DFT results

Within r2SCAN, the Cl-substituted Σ5 (210)[001] STGB (Al site) of CsCl-type NiAl (5.45 solute atoms/nm²) is found to have a shortest Cl-Ni contact of 2.25 Å, a q_Bader(Cl solute) of -0.60 e and a segregation-induced normal expansion of the grain boundary, relative to the undecorated boundary of 0.32 Å.